First-principles data

Crystal; Space group; Case; Functional; Result; lab value
rock salt silver(I) chloride; -; +3% uniaxial strain along [001], other dimensions held; r2SCAN; "lowest optical phonon at the zone centre (negative if imaginary) 77.80 cm⁻¹; mean electronic relative permittivity 4.433"; unstrained AgCl (Fm-3m): electronic permittivity 4.04 (square of refractive index)
SiGe; R3m; -3% biaxial strain in the (11-20) plane, other dimensions held; PBEsol; "mean distance to the nearest neighbour 2.328 Å; shortest distance from Ge to its first shell of neighbours 2.335 Å; longest distance from Ge to its first shell of neighbours 2.397 Å"; -